DFT results

formula  system  theory  remark  layer-6-to-layer-2 fourfold-site segregation energy, negative if favourable [eV]  ΔE(6→4), negative when favorable [eV]
clean GaAs(001)-β2(2×4)  neutral Ge atom on Ga's site, 2.55 nm² surface cell  HSE06-D3(BJ)//r2SCAN+rVV10  r2SCAN+rVV10 missed its lab check; includes a rearrangement of the surface  -0.43  -0.30